Simulation summary

With WC, we obtain for Ca2Au2MgZn3Ga2 (C2, monoclinic) (remark: doubtful: it includes the strain energy of another functional's geometry) an energy of mixing from CaAuZn2Ga and CaAuMg2Ga in the I4mm structure of -9.848 meV/atom.